Computed values

bismuth-V, (100) surface plane, top layer Bi, then Bi by r2SCAN+rVV10 → workfunction 4.29 eV [lab value: Bi (R-3m): work function 4.22 eV (photoelectric)]
B₂Ta₃ (space group P4/mbm), neutral B vacancy, B-rich by r2SCAN → energy of formation 3.61 eV
C₆H₁₂N₂NiO₆ (space group P2₁), (100) surface plane, top layer H (out of CH₂), then half a layer of H, OH (out of COH), C (out of COH), half a layer of H, CH (out of CH₂), C, H and N, from the bulk band edges by r2SCAN+U+rVV10 → conduction band minimum below the vacuum level 2.45 eV
LaO₅Ti₂ (space group Pmmn) by r2SCAN → atomic volume 13.5 Å³/atom
YScSe3 (space group C2/m), Sc vacancy, site 2d at 0 0.5 0.5 by r2SCAN+rVV10 with HSE06 band edges (remark: further charges may be stable) → no. of unpaired electrons for defect charge +1 0.00, no. of unpaired electrons for defect charge -2 1, no. of unpaired electrons for defect charge -3 0.00
beta-gallium(III) oxide, Fe–Hf defect pair (Fe_{Ga}–Hf_{Ga}) by HSE06 (remark: shallow levels aren't counted) → maximum stable charge 1 e, min. stable charge state 0 e
ZnGe₀.₆₂₅Si₀.₃₇₅N₂ (space group Pna2₁), chemically disordered alloy by r2SCAN → mean Si–N NN distance 1.76 angstrom, mean Ge–N NN distance 1.85 angstrom
Ga₂GeO₅ (space group Cmcm), F substitutional on O, site 8f at 0 0.31 0.59, in the growth that favours it most by r2SCAN with HSE06 band edges → E_f(q = +1, E_F = E_VBM) -2.88 eV, E_f(q = 0, E_F = E_VBM) 1.65 eV
chalcopyrite copper aluminium diselenide, (102) surface plane, top layer CuAlSe₂, then CuAlSe₂ by r2SCAN → computed band gap energy at the crystal face 0.90 eV
Ca₀.₂₅Ba₀.₇₅Zn₂Si₂ (space group I4/mmm), chemically disordered alloy by r2SCAN → atomic volume 19.8 Å³/atom
ordered HgGeAs₀.₅P₁.₅ (space group C2), Hgᵢ migration, ion charge: 2, path: the easiest by HSE06 on a learned potential's paths → migration energy 0.57 eV
wurtzite aluminum nitride, O–Ti defect pair (O_{N}–Ti_{Al}) by HSE06 (remark: at or just beyond a band edge in HSE06) → double acceptor level (2−/1−) above E_v 5.62 eV, double acceptor level (2−/1−) below E_c -0.02 eV
MgSO4 (space group Pnma), (021) surface, ending in 0.5 O (out of MgSO2) over half a plane of O, half a plane of O, MgSO1.5 (out of MgSO2) and O, from the bulk band edges by r2SCAN → conduction band minimum below the vacuum level 1.65 eV
lanthanum disilicate (La₂Si₂O₇) (space group P1), Sm substitutional on La, site 1a at 0.06 0.53 0.48, in the growth that favours it most by r2SCAN with HSE06 band edges → E_f(q = 0, E_F = E_VBM) 0.02 eV, E_f(q = -1, E_F = E_VBM) 5.76 eV, E_f(q = -2, E_F = E_VBM) 12.10 eV
Ag₃Ge₃P₆Sn₂ (space group I4̄3m), (100) surface plane, top layer half a layer of Ge, then 2 Sn by r2SCAN → displacement of surface germanium atoms away from the middle of the slab -0.02 angstrom
anti-NiAs-type rhodium monoboride, (101̄0) surface plane, top layer Rh, then 2 B by r2SCAN → mean of the two principal surface stresses (tension positive) 4.0 N/m